## monoclinic PbO in C2/c, No. 15
r2SCAN+rVV10 results
density: 9.75 g/cm³
energy above competing phases: 20 meV/atom
cohesive energy: 4.23 eV/atom
lab value: PbO (phase not stated): density = 9.5 g/cm³ (given as specific gravity), cohesive energy = 661.5 kJ/mol (298.15 K, atomisation enthalpy at 298 K)

## monoclinic AuSbI<sub>2</sub>Br<sub>2</sub> in C2, No. 5
r2SCAN results
density: 5.06 g/cm³
energy above competing phases: 44 meV/atom
cohesive energy: 2.23 eV/atom

## CaPtAl2 in Cmcm
r2SCAN results
density: 6.01 g/cm³
energy above competing phases: -24 meV/atom
cohesive energy: 4.67 eV/atom
states at Fermi level: 0.38 per eV per atom

## orthorhombic YSe<sub>2</sub>S in Cmcm, No. 63
vdW-DF3-opt2 results
density: 5.32 g/cm³
energy above competing phases: -39 meV/atom
states at Fermi level: 0.16 per eV per atom

## rhombohedral LiICl<sub>6</sub> in R-3, No. 148
r2SCAN results
density: 2.83 g/cm³
energy above competing phases: 58 meV/atom
cohesive energy: 1.96 eV/atom

## Cd2TeI2 in I-4m2
r2SCAN+rVV10 results
density: 5.21 g/cm³
energy above competing phases: 25 meV/atom
cohesive energy: 2.22 eV/atom

## vacancy-ordered double perovskite Cs2PdBr6 in Fm-3m
rev-vdW-DF2 results
density: 4.77 g/cm³
energy above competing phases: -51 meV/atom

## tetragonal ThNBr in P4/nmm, No. 129
rev-vdW-DF2 results
density: 8.55 g/cm³
energy above competing phases: -309 meV/atom

## rhombohedral CsAu<sub>2</sub>Ga in R-3m, No. 166
r2SCAN results
density: 8.27 g/cm³
energy above competing phases: 88 meV/atom
cohesive energy: 2.88 eV/atom
states at Fermi level: 0.40 per eV per atom

## TlInS<sub>2</sub>-III
r2SCAN results
density: 6.59 g/cm³
energy above competing phases: -21 meV/atom
cohesive energy: 3.30 eV/atom

## RaPdHg in P63/mmc
PBE results
density: 9.37 g/cm³
cohesive energy: 2.25 eV/atom
states at Fermi level: 0.34 per eV per atom

## orthorhombic Sr<sub>2</sub>SnSe<sub>3</sub> in Imm2, No. 44
r2SCAN+rVV10 results
density: 4.96 g/cm³
energy above competing phases: 25 meV/atom
cohesive energy: 4.30 eV/atom

## Li3TlTiSe4 in R3m
r2SCAN+rVV10 results
density: 4.13 g/cm³
cohesive energy: 3.73 eV/atom

## rhombohedral Bi<sub>2</sub>In<sub>2</sub>Te<sub>3</sub>Se<sub>2</sub> in R-3m, No. 166
optB86b-vdW results
density: 6.72 g/cm³

## YB5C in P4mm
PBEsol results
density: 3.92 g/cm³
states at Fermi level: 0.26 per eV per atom

## tetragonal Pt<sub>4</sub>Hg<sub>2</sub>Si in P4/mmm, No. 123
r2SCAN results
density: 17.14 g/cm³
energy above competing phases: 83 meV/atom
cohesive energy: 4.35 eV/atom
states at Fermi level: 0.27 per eV per atom

## tetragonal Fe<sub>2</sub>TiSi in I4/mmm, No. 139
r2SCAN results
density: 6.92 g/cm³
cohesive energy: 5.14 eV/atom

## Rb2PbBr6 in I4/m
r2SCAN+rVV10 results
density: 4.66 g/cm³
cohesive energy: 2.77 eV/atom

## orthorhombic Ba<sub>2</sub>HfSbO<sub>6</sub> in Cmmm, No. 65
r2SCAN results
density: 7.46 g/cm³
energy above competing phases: 67 meV/atom
cohesive energy: 5.91 eV/atom

## orthorhombic KTiO<sub>2</sub>F in Cmcm, No. 63
r2SCAN+rVV10 results
density: 3.47 g/cm³
cohesive energy: 5.66 eV/atom
lab value: KTiO2F (cubic perovskite, Pm-3m): density = 3.68 g/cm³ (X-ray density)

## monoclinic YBi<sub>2</sub>O<sub>3</sub>Cl<sub>3</sub> in C2/m, No. 12
r2SCAN+D4 results
density: 6.62 g/cm³

## Ba3GaN3 in P63/m
r2SCAN results
density: 5.43 g/cm³
energy above competing phases: -19 meV/atom
cohesive energy: 4.03 eV/atom

## orthorhombic GeBr<sub>2</sub> in Pnma, No. 62
r2SCAN results
density: 4.05 g/cm³
energy above competing phases: 29 meV/atom
cohesive energy: 2.74 eV/atom

## tetragonal K<sub>2</sub>ZnSiO<sub>4</sub> in I-4, No. 82
r2SCAN results
density: 3.40 g/cm³
energy above competing phases: -28 meV/atom
cohesive energy: 4.74 eV/atom

## rhombohedral K<sub>2</sub>Zn(TeO<sub>3</sub>)<sub>2</sub> in R-3m, No. 166
r2SCAN results
density: 4.49 g/cm³
cohesive energy: 3.71 eV/atom

## RhSn in P21/c
r2SCAN results
density: 10.74 g/cm³
energy above competing phases: 46 meV/atom
cohesive energy: 4.79 eV/atom
states at Fermi level: 0.22 per eV per atom

## monoclinic RbHI<sub>2</sub> in C2/m, No. 12
r2SCAN+rVV10 results
density: 4.00 g/cm³
energy above competing phases: 51 meV/atom
cohesive energy: 2.35 eV/atom

## orthorhombic CoRuZnB<sub>2</sub> in Amm2, No. 38
r2SCAN+rVV10 results
density: 8.45 g/cm³
energy above competing phases: 108 meV/atom
cohesive energy: 5.37 eV/atom
states at Fermi level: 0.35 per eV per atom

## KTaMoO6 in Cmm2
LDA results
density: 5.87 g/cm³

## rhombohedral Ca<sub>2</sub>PCl in R-3m, No. 166
r2SCAN results
density: 2.39 g/cm³

## orthorhombic Ga<sub>2</sub>S<sub>3</sub> in Imm2, No. 44
PBEsol results
density: 3.66 g/cm³
lab value: Ga2S3 (α): density = 3.65 g/cm³

## monoclinic SrCa<sub>2</sub>C<sub>3</sub>S in P2<sub>1</sub>, No. 4, non-spin-polarized
r2SCAN results
density: 3.01 g/cm³